DFT results

According to r2SCAN meta-GGA, Sr2Zn3In (Cm) has an average atomic basin volume of strontium from Bader analysis of 20.6 Å3, an average atomic basin volume of zinc from Bader analysis of 25.8 Å3 and an average atomic basin volume of indium from Bader analysis of 33.0 Å3. According to r2SCAN meta-GGA, V3NiAl (P2_1/m) has an average atomic basin volume of vanadium from Bader analysis of 12.6 Å3, an average atomic basin volume of nickel from Bader analysis of 16.8 Å3 and an average atomic basin volume of aluminum from Bader analysis of 10.4 Å3.